formula & symmetry & functional & permittivity at 633 nm (ε1) & permittivity at 633 nm (ε2) \\
\hline
La$_4$Pt$_2$In$_5$ & P2/m & r²SCAN & -5.5 & 15 \\
Sr$_2$AlGe$_2$ & C2/m & r²SCAN & 9.6 & 12 \\